Formula	Symmetry	Case	Method	Remark	Ionization energy [eV]
(100) CdAl4O7 surface	C2/c	-	r²SCAN	-	6.63
AgCdGaTe3	Cm	(010) surface	r²SCAN	-	5.34
(100) PbLa2Te4 surface	C2/m	-	r2SCAN+rVV10	-	5.03
ilmenite-type ZnTiO3	R-3	(0001) surface	r2SCAN+U	-	6.57
(110) beta-NaFeO2-type ZnGeN2 surface	-	-	r²SCAN	-	5.08
(010) MgNi2W3O12 surface	P2/c	-	r2SCAN+U	-	6.97
CrVO4-type InPO4	Cmcm	(112) surface	r²SCAN	-	8.18
(100) Sr2Ga2S5 surface	Pbca	-	r²SCAN	-	5.40
(001) CsNbS5 surface	P21/c	-	r²SCAN	-	4.52
Cu2BeGeS4	I-42m	(001) surface	r²SCAN	-	4.70
(100) La4NCl5 surface	C2/m	-	r2SCAN+rVV10	-	2.91
CdPo	F-43m	(110) surface	r²SCAN	-	5.05
(001) AgCu2SbS4 surface	I-42m	-	r2SCAN+rVV10	-	5.26
CaSn(BO3)2	R-3	(01-12) surface	r²SCAN	-	7.69
(101) Zn2GeSe4 surface	I-42m	-	r²SCAN	-	6.04
CdBeSe2	I-42d	(102) surface	r2SCAN+rVV10	-	6.13
TlTiSbO6	P312	(0001) surface	r²SCAN	-	7.55
(110) Na3BP2 surface	P21/c	-	r²SCAN	-	3.87
(110) SrSnGeO5 surface	P-1	-	r2SCAN+rVV10	-	6.58
(10-10) wurtzite LiCl surface	-	-	r2SCAN+rVV10	-	7.76
TaVO4	I41md	(100) surface	r²SCAN	-	5.21
(110) γ-Sr2GeSe4 surface	-	-	r2SCAN+rVV10	-	6.04
(0001) 1T-PtS2 surface	-	-	r2SCAN+D4	-	5.92
Na3GaS3	P21/c	(10-2) surface	r²SCAN	-	4.76
(010) Hg2CdTe2S surface	Imm2	-	r2SCAN+rVV10	-	5.29
(11-20) NaCa3IrO6 surface	R-3c	-	r²SCAN	-	3.06
(010) CuTiPS5 surface	P-1	-	r²SCAN	-	6.04
PbO2	Pnma	(101) surface	r²SCAN	-	8.07
(10-10) Sm3CuGeS7 surface	P63	-	r²SCAN	4f levels left out	5.78
(010) Rb2GeP2 surface	Ibam	-	r2SCAN+rVV10	-	2.51
(102) ordered Mg0.5Zn0.5Te surface	I-42d	-	r2SCAN+rVV10	-	5.73
NdScO3	Pnma	(121) surface	r²SCAN	4f levels left out	6.20